First-principles data

In3B3P5As (space group #156) (-1% uniaxial strain parallel to [0001]) was studied in MACE-MPA-0 (machine-learned potential), where its strain energy equals 0.793 meV/atom and its uniaxial stress (tension positive) equals -1.358 GPa. ordered SrHf0.5Ti0.5O3 (space group #87) (-1% biaxial strain parallel to (001)) was studied in GGA-PBEsol, where its strain energy equals 2.662 meV/atom and its mean biaxial stress (tension positive) equals -3.162 GPa. cubic BaTiO3 (space group Pm-3m) (-3.6% uniaxial strain along [110]) was studied in rigid-ion Morse (force field), where its strain energy equals 13.20 meV/atom and its uniaxial stress (tension positive) equals -9.425 GPa. Within LDA, SnPbLa2O6 (space group #148) (+1% biaxial strain parallel to (0001)) is found to have a strain energy of 2.766 meV/atom and a mean biaxial stress (tension positive) of 2.895 GPa.